{"compound": "tetragonal BN₂Na₂Rb", "space_group": "#139", "method": "PBEsol", "long-wavelength refractive index (mean over directions)": 1.837, "birefringence (extraordinary less ordinary index)": 0.134}
{"compound": "GaAl3N3P", "space_group": "Cm", "system": "-1.5% biaxial strain in the (010) plane", "method": "PET-MAD-S 1.6 (machine-learned potential)", "volume [Å³ per atom]": 12.6}
{"compound": "Zr2TaRu6In3", "space_group": "Cmmm", "method": "r²SCAN+SOC", "volume [Å³ per atom]": 16.6}
{"compound": "tetragonal CuFTeZn", "space_group": "#129", "method": "PBEsol", "volume [Å³ per atom]": 16.0}
{"compound": "trigonal CF₂Sc₂", "space_group": "#164", "method": "r²SCAN+D3(BJ)", "remark": "doubtful", "hole mass (harmonic mean over directions) [m_e]": 1.082}
{"compound": "cubic CaIn₂O₄", "space_group": "#227", "method": "MS0", "formation energy [eV per atom]": -2.15}
{"compound": "trigonal S₂Se₄V₃", "space_group": "#164", "method": "rVV10", "calculated band gap [eV]": 0.00}
{"compound": "tetragonal LaSiZn", "space_group": "#109", "method": "N12", "density of states within about 0.2 eV of the Fermi level [states/eV per atom]": 0.730}
{"compound": "TaRuN2", "space_group": "Pmma", "method": "optB86b-vdW", "volume [Å³ per atom]": 10.2}
{"compound": "2H-Ge", "system": "under biaxial strain of +1.6% in the (0001) plane", "method": "r2SCAN", "strain normal to the (0001) plane [%]": -0.423}
{"compound": "tetragonal Ru₂Sc₃Si", "space_group": "#123", "method": "HISS", "volume [Å³ per atom]": 16.5}
{"compound": "ZnAlAsSe", "space_group": "R3m", "method": "MS2", "remark": "doubtful: it includes the strain energy of another functional's geometry", "formation energy [eV per atom]": -0.63}
{"compound": "orthorhombic AgAl₄Ni₃", "space_group": "#65", "method": "SevenNet-l3i5 (machine-learned potential)", "remark": "doubtful: it relaxed to a cell whose proportions differ from the given one's by over 8%; without LO-TO splitting", "highest zone-center phonon [cm⁻¹]": 332}
{"compound": "D019 Ti3In", "space_group": "P63/mmc", "method": "r²SCAN+SOC", "volume [Å³ per atom]": 18.0}
{"compound": "orthorhombic Ag₃Al", "space_group": "#25", "system": "using the Ag₃In cell parameters", "method": "WC", "remark": "doubtful: the k-mesh, or the interpolation on it, may be too coarse", "density of states within about 0.2 eV of the Fermi level [states/eV per atom]": 0.316}
{"compound": "LaPdO4", "space_group": "P-1", "method": "r2SCAN", "formation energy [eV per atom]": -1.64}
{"compound": "orthorhombic CaMgS₂", "space_group": "#63", "method": "r2SCAN", "electron effective mass [electron masses]": 0.57}
{"compound": "cubic AuCa₂Ga", "space_group": "#225", "method": "vdW-DF3-opt1", "formation energy [eV per atom]": -0.65}
{"compound": "orthorhombic BaN₈OSi₆", "space_group": "#44", "method": "B3LYP", "calculated smallest direct gap [eV]": 6.160}
{"compound": "monoclinic CaGe₂O₇Zr", "space_group": "#5", "method": "r2SCAN", "mean electronic relative permittivity": 3.417, "long-wavelength refractive index (mean over directions)": 1.849}
{"compound": "Zn2TiPbO6", "space_group": "R3", "method": "r²SCAN+rVV10", "calculated smallest direct gap [eV]": 2.151}
{"compound": "trigonal FeSc₅Se₆", "space_group": "#162", "method": "rev-vdW-DF2", "remark": "not the ground state; doubtful: it includes the strain energy of another functional's geometry", "formation energy [eV per atom]": -1.42}
{"compound": "hexagonal AgF₂K", "space_group": "#194", "system": "under biaxial strain of +3% in the (112̄0) plane", "method": "r2SCAN", "lattice constant a [Å]": 3.567, "lattice constant c [Å]": 12.59, "density [g/cm³]": 4.592, "mean distance to the nearest neighbour [Å]": 2.542, "shortest distance from F to its first shell of neighbours [Å]": 2.522, "longest distance from F to its first shell of neighbours [Å]": 3.013}
{"compound": "Mg3Ga", "space_group": "I4/mmm", "method": "PBEsol", "formation energy [eV per atom]": -0.07}